N_O defect near the interface between amorphous HfO₂ and the amorphous InGa₃Zn₂O₈ beneath it, z = 2.3 Å into amorphous InGa₃Zn₂O₈, with z = 0 at interface 1 / HSE06 hybrid DFT (remark: one site in one model; the glass itself may hold the carrier; includes a wider rearrangement of the stack; its depth differs with its charge; this method missed its lab check) / Et − Ev (+4/+1), a-InGa₃Zn₂O₈ 2.31 eV / Et − Ev (+4/0), a-InGa₃Zn₂O₈ 2.31 eV